Computed values

[DFT-PBE] CsPb (C2/c): calculated E_gap = 0.54 eV
[DFT-r2SCAN] RbLuSn (P4/nmm): magnetic moment per atom = 0.00 μB/atom